First-principles data

1. PtSn4 (Ccce), -3.6% biaxial strain in the (001) plane, other dimensions held: PET-MAD-S 1.6 (machine-learned potential) energy difference ΔE with respect to the unstrained lattice 29.68 meV/atom, average in-plane stress (tensile positive) -6.162 GPa